Crystal & Space group & Method & Remark & Formation energy referenced to the P4/mmm phases of RhAu$_{2}$Zn$_{3}$ and RhCd$_{2}$Zn$_{3}$ [meV atom⁻¹] \\
\hline
Rh2Cd3AuZn6 & I4mm & vdW-DF-C09 & doubtful: it includes the strain energy of another functional's geometry & -11.57 \\